Calculated properties

Crystal	Case	Functional	Remark	Bader charge of the In atom [e]	Total Bader charge of the ligands [e]	Outward displacement of the In atom [Å]	Length of the In atom's shortest bond to the surface [Å]	Number of the In atom's remaining bonds to the surface
fluorinated bixbyite In2O3(111), with 3.4 F per nm²	top In atom (originally bonded to 3 O and 3 F) carrying 2 hfac (the surface has 2 F fewer), 1.78 nm² cell	r²SCAN+rVV10	a state may be metastable	1.99	-1.60	0.13	2.08	4